Calculated properties

Within SevenNet-l3i5 (machine-learned potential), In3NP2 [P3m1] (-0.8% biaxial strain in the (0001) plane) is found to have a strain energy of 1.149 meV/atom and an average in-plane stress (σxx + σyy)/2 (tensile > 0) of -1.039 GPa.

Within vdW-DF2, In5C3N [P63mc] (-1.5% biaxial strain in the (10-10) plane) is found to have a strain energy of 3.444 meV/atom and an average in-plane stress (σxx + σyy)/2 (tensile > 0) of -1.846 GPa.

Ag3Pd3CaSr2Ba3 [C2] (+1% biaxial strain in the (100) plane) was studied in MACE-MPA-0 (machine-learned potential), where its strain energy equals 1.037 meV/atom and its average in-plane stress (σxx + σyy)/2 (tensile > 0) equals 0.516 GPa.

Within PET-MAD-S 1.6 (machine-learned potential), Nb9AsO25 [P4/n] (+3% uniaxial strain along [110]) is found to have a strain energy of 7.002 meV/atom and an applied uniaxial stress (σ > 0 for tension) of 5.440 GPa.

Within PET-OMat-S (machine-learned potential), Nb4SrBaO12 [P2/m] (+1.2% biaxial strain in the (100) plane) is found to have a strain energy of 1.990 meV/atom and an average in-plane stress (σxx + σyy)/2 (tensile > 0) of 1.858 GPa.

ordered Mo0.5W0.5Pt2 [C2/m] (-1.6% biaxial strain in the (100) plane) was studied in PET-MAD-S 1.6 (machine-learned potential), where its strain energy equals 14.29 meV/atom and its average in-plane stress (σxx + σyy)/2 (tensile > 0) equals -9.684 GPa.

Cu3Lu3SeS5 [P31m] (+1.5% shear strain between [1-100] and [11-20]) was studied in SevenNet-0 (machine-learned potential), where its strain energy equals 0.490 meV/atom and its shearing stress (τ) equals 0.519 GPa.

NiCo2NbSi5 [P3m1] (+1% uniaxial strain along [1-100]) was studied in PET-MAD-S 1.6 (machine-learned potential), where its strain energy equals 0.991 meV/atom and its applied uniaxial stress (σ > 0 for tension) equals 2.307 GPa.